DFT results

DFT (r2SCAN) predicts that the (112) face of Ba4PdSb2 (I-42d) has a surface formation energy of 0.47 J/m^2.
DFT (r2SCAN) predicts that the (111) face of Pd6PbSn (P4/mmm) has a surface formation energy of 1.33 J/m^2.
r2SCAN+rVV10 predicts that the (100) face of cubic Laves phase TaCr2 (spin-paired calculation) has a surface formation energy of 3.97 J/m^2.
r2SCAN+rVV10 predicts that the (111) surface of Cu3GeS4 (I-42m) has a surface formation energy of 0.78 J/m^2.
DFT (r2SCAN) predicts that the (100) face of Ti4ON4 (I4/m) has a surface formation energy of 1.41 J/m^2.
DFT (r2SCAN) predicts that the (100) surface of PrOs2 (Fd-3m) has a surface formation energy of 1.76 J/m^2.
DFT (r2SCAN) predicts that the (201) surface of SrCa2PbSe4 (P4/mmm) has a surface formation energy of 0.53 J/m^2.
r2SCAN+rVV10 gives the (011) surface of Cd2In6Sn2AsP9 (C2) (remark: may be polar) a surface formation energy of 0.93 J/m^2.
r2SCAN+rVV10 gives the (331) face of BaCaSi (F-43m) a surface formation energy of 0.60 J/m^2.
DFT (r2SCAN) predicts that the (112) surface of Cu2ZnGeTe4 (I-42m) has a surface formation energy of 0.39 J/m^2.
DFT (r2SCAN) predicts that the (212) face of V2MoSi (P4_2/mmc) has a surface formation energy of 2.91 J/m^2.
r2SCAN+rVV10 predicts that the (01-12) surface of Na2LiCl2 (P-3m1) has a surface formation energy of 0.28 J/m^2.
r2SCAN+rVV10 gives the (001) face of TlBi3Te2I6 (C2) a surface formation energy of 0.19 J/m^2.
DFT (r2SCAN) predicts that the (0001) face of CaZrSiF2 (P3m1) (remark: may be polar) has a surface formation energy of 0.58 J/m^2.
DFT (r2SCAN) predicts that the (201) face of beta1-NiZn (P4/mmm) (spin-paired calculation) has a surface formation energy of 1.92 J/m^2.
DFT (r2SCAN) gives the (01-15) surface of Na3AlF6 (R3) a surface formation energy of 0.62 J/m^2.